First-principles data

compound	case	method	remark	E_TS(covered) − E_TS(clean), both relative to the gas phase [eV]
reaction AlH3(N(CH3)3)* → AlH2(N(CH3)3)* + H* on Ru(0001) precovered with 2.5 acac per nm²	1.59 nm² cell, acac: acetylacetonate	optB88-vdW//rev-vdW-DF2	the same calculation in rev-vdW-DF2 missed its lab check on clean surfaces' barriers; the clean surface's cell may differ in width	0.74
decomposition of surface-bound HCOOH to surface-bound COOH and H on Mo(110) with 1.7 coadsorbed (CH3)3CN per nm²	periodic surface cell of 1.75 square nanometres	optB88-vdW//rev-vdW-DF2	the same calculation in rev-vdW-DF2 missed its lab check on clean surfaces' barriers; the clean surface's cell may differ in width	-0.12
reaction Ir(C2H4)2(Cp)* → Ir(C2H4)(Cp)* + C2H4* on Ir(211) precovered with 1.6 (Cp) per nm²	periodic surface cell of 1.82 square nanometres	r2SCAN+rVV10//rev-vdW-DF2	the same calculation in rev-vdW-DF2 missed its lab check on clean surfaces' barriers; the clean surface was searched harder than the layer; the clean surface's value is doubtful	2.18